Simulation summary

Within DD-PBE0 on HSE06 geometries, a Ga vacancy adjacent to O substituting for P in gallium monophosphide (charge 0, spin 1, about C3v symmetry, nucleus: P with 3 Ga at 2.34 to 2.36 Å, with the most spin, mean of 3 alike) (remark: the isotropic part lacks core polarization) is found to have an isotropic ³¹P hyperfine coupling constant of 214 MHz and an axial hyperfine parameter b of phosphorus-31 (with A∥ = a + 2b) of 70.6 MHz.